First-principles data

Within DFT-PBEsol, a neutral Zn-site vacancy (site 3 of 3) in Cd3HgS7Zn3 (R3m, no. 160) (supercell size: 42 atoms) (remark: doubtful) is found to have a net spin moment of the cell of 0.499 μB and a largest spin moment on one atom of 0.108 μB.
Within DFT-r2SCAN, a substitutional Zn impurity at the Li site in BaLiSb (P63/mmc, no. 194) (on 1 of 8 sublattice sites) (remark: doubtful: the moment doesn't fit the electron count, so bands are partly filled on this k-mesh) is found to have a net spin moment of the cell of 0.778 μB and a largest spin moment on one atom of 0.093 μB.